| Compound | System | Method | Si–OH bond length [Å] | Shortest Si–Ow bond distance [Å] | Length of the longest silicon–water bond [Å] |
|---|---|---|---|---|---|
| [Si(OH)3(H2O)2]⁺(aq) | trigonal bipyramidal, singlet | B3LYP-D4/C-PCM with no outer waters | 1.637 | 1.889 | 1.928 |